Simulation summary

Ru(0001) surface reaction CF3COCHCOCF3(ad) → CF2C(O)CHC(CF3)O(ad) + F(ad), hfac: hexafluoroacetylacetonate / rev-vdW-DF2 / C-F bond length in the transition state (breaking bond) 2.03 Å / abs(ν_imag) at the TS, rigid slab 221 1/cm / net Bader charge of the adsorbate at the transition state -1.63 e / ZPE difference between transition state and initial state -0.06 eV
bond scission of adsorbed CF2C(O)O that gives CFC(O)O* and F* on iridium (111) / rev-vdW-DF2 / C-F bond length in the transition state (breaking bond) 1.74 Å / abs(ν_imag) at the TS, rigid slab 226 1/cm / net Bader charge of the adsorbate at the transition state -0.84 e / ZPE difference between transition state and initial state -0.03 eV
the reaction CH3F* → CH3* + F* on Al/Ir-terminated IrAl(110) / rev-vdW-DF2 / C-F bond length in the transition state (breaking bond) 2.12 Å / abs(ν_imag) at the TS, rigid slab 369 1/cm / net Bader charge of the adsorbate at the transition state -0.54 e / ZPE difference between transition state and initial state -0.13 eV
the reaction CH3F* → CH3* + F* on Si-terminated C49-TiSi2(021) (axes a < c < b) / rev-vdW-DF2 / C-F bond length in the transition state (breaking bond) 1.83 Å / abs(ν_imag) at the TS, rigid slab 368 1/cm / net Bader charge of the adsorbate at the transition state -0.40 e / ZPE difference between transition state and initial state -0.09 eV
bond scission of adsorbed CHC(CF3)O that gives CHC(CF2)O* and F* on copper (111) / rev-vdW-DF2 / C-F bond length in the transition state (breaking bond) 2.05 Å / abs(ν_imag) at the TS, rigid slab 257 1/cm / net Bader charge of the adsorbate at the transition state -1.26 e / ZPE difference between transition state and initial state -0.07 eV
bond scission of adsorbed CF3 that gives CF2* and F* on molybdenum (110) / rev-vdW-DF2 (remark: further bonds break past the saddle) / C-F bond length in the transition state (breaking bond) 1.76 Å / abs(ν_imag) at the TS, rigid slab 302 1/cm / net Bader charge of the adsorbate at the transition state -0.78 e / ZPE difference between transition state and initial state -0.03 eV
elementary step CH3F* → CH3* + F* on Si-terminated MoSi2(10-11) (hexagonal phase) / rev-vdW-DF2 / C-F bond length in the transition state (breaking bond) 1.87 Å / abs(ν_imag) at the TS, rigid slab 535 1/cm / net Bader charge of the adsorbate at the transition state -0.39 e / ZPE difference between transition state and initial state -0.09 eV
*CF3C(O)CC(CF3)O → *CF2C(O)CC(CF3)O + *F on theta-CuAl2(001) (Al-terminated) / rev-vdW-DF2 / C-F bond length in the transition state (breaking bond) 1.48 Å / abs(ν_imag) at the TS, rigid slab 34 1/cm / net Bader charge of the adsorbate at the transition state -3.37 e / ZPE difference between transition state and initial state -0.02 eV